[r2SCAN + T-matrix and Boltzmann transport] 3C-silicon carbide (space group F-43m, no. 216), Mn atom occupying a C lattice site, charge state +1, 2 unpaired electrons, off-site Mn resembling a vacancy-interstitial pair, free-carrier scattering neglected, defect concentration 1 × 10²⁰ cm⁻³ (remark: this method missed its lab check on dopants that give free carriers; leaves out scattering by the defect's spin or reorientation; may not be converged in the phonon mesh): κ_lat at room temperature with the defects modeled as pure mass disorder = 279 W/(m K)